DFT results

With GGA-PBE, we obtain for CdSnSb2 [R3m] a lowest zone-center optical phonon frequency (negative if imaginary) of 31.26 1/cm.

Calculations on α-Hg2MoO4 [C2/c] (+1.6% [001] uniaxial strain) with r2SCAN+rVV10 yield a hole eff. mass (directional harmonic avg.) of 0.566 m0, a strain energy per atom of 0.746 meV per atom and a σ_uniaxial (tensile > 0) of 1.043 GPa.

Calculations on Ir3NiSi4 [Pm] with SCAN yield a DOS within ~0.2 eV of EF of 0.229 states/eV per atom.

Calculations on Cd6SnSe7 [I4/mmm] with GGA-PBE (remark: doubtful) yield a DOS within ~0.4 eV of EF of 0.138 states/eV per atom.

Calculations on RuCo2Ni2Si10 [I4mm] (biaxially strained by -2.25% in the (001) plane, cell otherwise fixed) with GGA-PBEsol yield a DOS within ~0.4 eV of EF of 0.265 states/eV per atom, a strain energy per atom of 16.84 meV per atom and an average in-plane stress (tensile positive) of -9.568 GPa.

With PBE+U, we obtain for Cs4K2Mn2O7 [P2_1/c] a maximum local spin moment of 3.110 μB.

Calculations on RuCoNiGe6 [C2/c] with LAK (remark: doubtful: it includes the strain energy of another functional's geometry) yield an energy difference ΔE with respect to the Imm2 ordered configuration of 0.171 meV per atom.

Calculations on LiLaHfZrO6 [I-4] with HSE06@PBE yield a computed min. direct gap of 5.783 eV.